First-principles data

A surface Al atom (bonded to 6 Ru and 4 Al, and to O of the adsorbate; level with the adsorbate-free surface's top heavy atom) beside intact adsorbed acetylacetone (enol) on clean RuAl(110) (coverage 1.00 per nm²) was studied in r2SCAN ΔSCF on r2SCAN+rVV10 geometries (remark: its lab check passed, but had no case like this), where its Al 2p3/2 binding energy shift relative to the substrate peak equals 0.66 eV, its initial-state component of the Al 2p3/2 binding energy shift with respect to the substrate line equals 0.64 eV and its final-state component of the Al 2p3/2 CLS (referenced to the substrate line) equals 0.02 eV.
Within B2GP-PLYP-D3(BJ)//ωB97X-D3(BJ), the gas-phase dissociative electron attachment e⁻ + C2F5I → CF2ICF2 + F⁻ (parent molecule: pentafluoroiodoethane) (remark: not checked against measurements) is found to have a thermochemical threshold Eth(0 K) of 1.76 eV.
The reaction SiH2CH3* → SiH* + CH4(g) (elimination from an adsorbed fragment; the group's CH3 leaves with one of its own H atoms) at two bonded surface atoms (Si-SiH2CH3 and Si-H) on H/Si(110) surface, H-covered everywhere but the reaction site (1.25 nm² cell) was studied in r2SCAN+rVV10 (remark: not checked against measurements), where its energy change of reaction, final state = separated products equals 1.94 eV, its reaction energy ΔE before by-product desorption, products adsorbed equals 1.80 eV and its energy cost of desorbing the gaseous product from the surface equals 0.14 eV.
Within r2SCAN+rVV10, a 6-atom Rh cluster on Ru(0001) (lowest form found, unreacted with the surface) (remark: this method missed its lab check; the program warned about an electronic state) is found to have a cluster binding energy per atom vs. separated adatoms on the surface (positive = bound) of 0.51 eV, a dissociation energy for loss of one atom as an isolated adatom of 0.91 eV, an energy per atom relative to the bulk metal of 0.37 eV, an energy released per atom on forming the adsorbed cluster from free gas-phase atoms (positive if exothermic) of 5.42 eV and a fragmentation energy, N → 3 + 3 atoms, both fragments adsorbed of 1.31 eV.
the gas-phase reaction As(OMe)3 + NH3 → As(NH2)(OMe)2 + MeOH was studied in transition-state theory on ωB97M-V//PBE0-D3(BJ) (remark: not checked against measurements; the barrier from the reactants' complex may be much higher), where its log10(k′/s⁻¹), with k′ the pseudo-first-order rate constant at 100 Pa co-reactant and 200 °C equals -12.9, its log10(k′/s⁻¹), with k′ the pseudo-first-order rate constant at 100 Pa co-reactant and 300 °C equals -10.3 and its log10(k′/s⁻¹), with k′ the pseudo-first-order rate constant at 100 Pa co-reactant and 400 °C equals -8.4.
An O atom (bonded to 3 Ga at 1.86 to 1.94 Å) in gallium zinc oxide (amorphous, 2 Ga per 1 Zn) (defect-free, quenched sample 2) was studied in LAK on r2SCAN geometries (remark: such values missed their lab check; a learned potential made the glass), where its NQCC C_Q for ¹⁷O equals 5.75 MHz.
one F atom replacing one O atom in a-InGaZnO4 (charge -1, as a fluoride ion, with two electrons trapped near it, with F bonded to Ga at 1.87 Å, Zn at 2.29 Å, In at 2.29 Å) was studied in r2SCAN (remark: a learned potential made the glass; in a larger cell the conduction band may take its electrons), where its highest local vibrational mode frequency of the defect (harmonic, frozen host) equals 468 cm⁻¹ and its net charge on that F (Bader partitioning) equals -0.80 e.
Tris(dimethylamino)silane adsorbed on a full inhibitor layer of (dimethylamino)trimethylsilane (bound by SiMe3(NMe2) + H* → SiC3H9* + C2H7N; 2.8 per nm²) on amorphous SiO2 with 4.1 OH per nm² (1.45 nm² cell) was studied in transition-state theory on HSE06-D3(BJ)//r2SCAN+rVV10 (remark: not checked against measurements; one patch of a glass that a learned potential made; the slab has a lower form; with estimated vibrations), where its log10 of the molecular desorption rate constant in s⁻¹ at 150 °C equals 11.7 and its log10 of the molecular desorption rate constant in s⁻¹ at 250 °C equals 13.0.
an additional N atom in a-TiSi (mean over cells, most stable site half filled in equilibrium with ideal N2 gas) was studied in RPBE on rescaled r2SCAN geometries (remark: not checked against measurements; a site's energy may be too low, if the glass itself settled; a learned potential made the glass), where its common logarithm of the gas pressure p (bar) at 25 °C equals -45.1, its common logarithm of the gas pressure p (bar) at 100 °C equals -34.2 and its common logarithm of the gas pressure p (bar) at 400 °C equals -15.0.
Within B2GP-PLYP-D3(BJ)//ωB97X-D3(BJ), the CoBr2 + Cl channel of gas-phase CoClBr2 dissociation (remark: not checked against measurements) is found to have an energy required to break the bond at T = 0 K of 1.78 eV.
the reaction Ta(N(CH3)2)2N* → Ta(N(CH3)2)2* + N* on N-terminated ε-TaN(10-11) was studied in rev-vdW-DF2 (remark: this method missed its lab check; the saddle has no imaginary mode on a rigid slab), where its forward activation barrier from the adsorbed reactant equals 1.62 eV.
Within CCSD(T)//ωB97X-D3(BJ), the gas-phase dissociation GeMe(NH2)3 → GeMe(NH2)2 + NH2 (remark: not checked against measurements) is found to have an energy required to break the bond at T = 0 K of 3.84 eV.
an isolated pair of neutral Br and Ru atoms (lowest electronic state found, spin-unrestricted) was studied in scalar-relativistic r2SCAN, where its difference between the numbers of majority- and minority-spin electrons at 1.3 Å equals 1, its difference between the numbers of majority- and minority-spin electrons at 1.4 Å equals 1, its difference between the numbers of majority- and minority-spin electrons at 1.5 Å equals 3, its difference between the numbers of majority- and minority-spin electrons at 1.6 Å equals 3, its difference between the numbers of majority- and minority-spin electrons at 1.8 Å equals 3 and its difference between the numbers of majority- and minority-spin electrons at 2 Å equals 3.
The removal of one surface atom as ZnBr2(g) on hydroxylated wurtzite ZnO(0001), with 5.6 bridging OH per nm², after replacing 1.8 OH per nm² by Br (1.08 nm² cell) was studied in rev-vdW-DF2//r2SCAN+rVV10 (remark: not checked against measurements; a rebuilt layer, which a real surface needn't reach; an upper bound; the polar slab has an unscreened field), where its lowest removal energy found among the sites, with any ligands supplied by the surface equals 4.37 eV.
A freestanding 0.72-nm-thick (110)-oriented thin film of Al3Sc (scandium trialuminide) (Pm-3m) (5 atomic layers, both faces Al-terminated, with 4.2 H atoms/nm² adsorbed in an ordered layer on the top face, 300 K, current along [001]) was studied in PBEsol on rescaled r2SCAN geometries (remark: not checked against measurements), where its ballistic electrical conductance per unit transverse length equals 6.47 G₀/nm, its ballistic Landauer conductance per cross-sectional area G/A equals 0.696 ×10¹⁵ S/m², its ballistic conductance per unit area relative to bulk equals 1.19, its conductivity normalised by its bulk value at the same constant τ equals 0.807 and its ballistic conductance normalised by that of the bare film for the same transport direction equals 0.854.
Within r2SCAN, Si on Sn's site in rutile SnO2 (P42/mnm) (charge 0, atom: O with 1 Si at 1.88 Å and 2 Sn at 2.11 Å, 1.9 Å from the defect) is found to have a ground-state partial charge on oxygen from Bader analysis of -1.38 e and a change in O Bader charge relative to the perfect crystal of -0.09 e.
Within ωB97X-D3(BJ), gaseous PtCl2(CO)⁺ (doublet, cation of: carbonyldichloroplatinum) is found to have a q_Hirshfeld(Pt) of 0.65 e, a per-atom Cl Hirshfeld charge of 0.03 e, a Hirshfeld partial charge on the carbonyl (CO) ligand of 0.29 e, a Hirshfeld Nα − Nβ for the Pt atom of 0.42, a Hirshfeld Nα − Nβ for each Cl atom of 0.30 and a Hirshfeld spin population on the carbonyl ligand of -0.01.
HCl adsorbed on Mo/Si-terminated tetragonal MoSi2(110) was studied in optB88-vdW//rev-vdW-DF2 (remark: the same calculation in rev-vdW-DF2 missed its lab check; some starts fell apart, so it may be short-lived), where its energy of adsorption (negative = exothermic) equals -0.51 eV.
Within ωB97X-D3(BJ), gaseous SiHEt (name: ethylhydridosilicon) is found to have a Si(center)–H(ligand) distance of 1.523 Å, a Si(center)–C(ligand) distance of 1.889 Å and an angle subtended at Si by C and H of 94 degrees.
an isolated neutral H–S atom pair (lowest electronic state found, relative to the separate atoms) was studied in scalar-relativistic LDA (remark: not checked against measurements), where its V(r = 0.6 Å) equals 33.01 eV, its V(r = 0.7 Å) equals 17.07 eV, its V(r = 0.8 Å) equals 7.596 eV, its V(r = 0.9 Å) equals 2.011 eV, its V(r = 1 Å) equals -1.219 eV and its V(r = 1.1 Å) equals -3.009 eV.
Within r2SCAN+rVV10 + harmonic transition-state theory on rescaled r2SCAN geometries and vibrations, interstitial F (F_i) diffusion in Cu (copper) (Fm-3m) (under 1 bar each of HF and H2, as if the solution stayed dilute and no compound formed) (remark: not checked against measurements) is found to have a log10 permeability in atoms/(m·s) at 100 °C of -25.9, a log10 permeability in atoms/(m·s) at 400 °C of -6.4 and a log10 permeability in atoms/(m·s) at 800 °C of 2.8.
Within RPBE//rev-vdW-DF2, Si(CH3)2(OC(CF3)(CHC(CF3)(O))) on a (111)-oriented iridium surface (remark: the same calculation in rev-vdW-DF2 missed its lab check) is found to have a formation energy with respect to gaseous CH4, SiH4, H2O, HF and H2 of 11.50 eV.
Within optB88-vdW//rev-vdW-DF2, the reaction Ti(CH3)2Cp2(g) + 2 SiH4(g) → TiSi2(s) + 6 C2H4(g) (remark: this method missed its lab check, putting depositions too far uphill) is found to have a reaction energy (electronic) of 0.92 eV, a ΔG at 200 °C with each gas at 1 bar of -1.13 eV, a ΔG at 300 °C with each gas at 1 bar of -1.63 eV and a ΔG at 400 °C with each gas at 1 bar of -2.12 eV.
Within RPBE + transition-state theory with r2SCAN vibrations, NiSi (nickel monosilicide) (Pnma) (0.2 at.% excess Si) (remark: the same calculation in r2SCAN missed its lab check on diffusion in compounds; a lower path may exist) is found to have an Arrhenius activation energy of the c-axis mass-transport diffusion coefficient of complete formula units (not a tracer coefficient) at 300 °C of 2.49 eV, a log10 Dc of whole formula units (Dc in cm²/s, net transport along c, not tracer) at 100 °C of -34.5, a log10 Dc of whole formula units (Dc in cm²/s, net transport along c, not tracer) at 300 °C of -22.9 and a log10 Dc of whole formula units (Dc in cm²/s, net transport along c, not tracer) at 400 °C of -19.6.
Within r2SCAN+rVV10, the reaction SiH2* → SiH* + H* (decomposition of an adsorbed fragment; the group's H moves to a surface Si atom that is two bonds from its site) bridging the two atoms of one dimer (Si and Si) on otherwise clean Si(001)-2×1, with one P atom just under the site (2.36 nm² cell) (remark: not checked against measurements) is found to have a ΔrE of -0.18 eV.
Within rev-vdW-DF2, a parallel bilayer of PtSe2 on GaSe in AbbA CaB stacking (sites lettered from the bottom, anions in capitals, strained to a common lattice) (remark: not checked against measurements) is found to have a VBM relative to the vacuum level above of -5.617 eV and a conduction band edge with respect to the vacuum level above the slab of -4.553 eV.
Within r2SCAN, the V_Al–C complex in RhAl (rhodium aluminide) (Pm-3m) (C next to 1 Al and 4 Rh) is found to have a shortest carbon-aluminum distance of 1.97 Å, a shortest carbon-rhodium distance of 2.05 Å and a C offset from the closest perfect-lattice Al position (a vacancy) of 1.25 Å.
Within optB88-vdW//rev-vdW-DF2, the elementary step CHCHCHCHCCH* → CHCHCHCCH* + CH* on θ-CuAl2(001) with Al termination (remark: not checked against measurements) is found to have a reaction energy with each species adsorbed separately of -0.07 eV.
Rh on Ga's site in wurtzite GaN (P63mc) (net spin 2 μB at charge 0 and 3 μB at charge -1) was studied in r2SCAN + one-dimensional multiphonon theory with HSE06 coupling (remark: from an extrapolated curve; other routes probably dominate; depends on where the coupling is taken; such values missed their lab check badly, and real capture can be far faster), where its direct nonradiative multiphonon hole capture cross section at T = 300 K, initial charge state -1 equals 1.4e-19 cm².
gaseous Si(SiH3)2⁻ (doublet, anion of: bis(silyl)silicon) was studied in ωB97X-D3(BJ), where its ZPVE equals 1.332 eV.
SiBr2Cl2* on Si-terminated TiSi(210) (cell axes b < c < a) was studied in rev-vdW-DF2 (remark: this method missed its lab check), where its energy of adsorption (negative = exothermic) equals -0.72 eV and its formation energy with HCl(g), SiH4(g), HBr(g) and H2(g) as reference species equals -3.79 eV.
the Σ51 (117)[1-10] symmetric tilt grain boundary in rock-salt TiC was studied in r2SCAN (remark: not checked against measurements), where its work of separation (W_sep) equals 2.55 J m-2.